[PBE] B2CTe [R3m], substitutional As on the Te site, x_As = 14.3%: D(E) averaged from about 0.4 eV below to about 0.4 eV above E_F = 0.177 states/eV per atom
[rev-vdW-DF2] CrTaSe4 [P-6m2], V substituting for Ta, 1 in 4: D(E) averaged from about 0.4 eV below to about 0.4 eV above E_F = 0.441 states/eV per atom, spin polarization near the Fermi level = -2.18 %, total spin moment m_s of the cell = 1.74 μ_B, highest spin magnetic moment among all atomic sites = 0.958 μ_B
[PBE] PdCuP [P-62m], S substituting for P (9-fold site), 16.7% S: D(E) averaged from about 0.4 eV below to about 0.4 eV above E_F = 0.420 states/eV per atom
[PBEsol] RuO2 [P42/mnm], As substituting for O, 1 in 16: D(E) averaged from about 0.4 eV below to about 0.4 eV above E_F = 0.646 states/eV per atom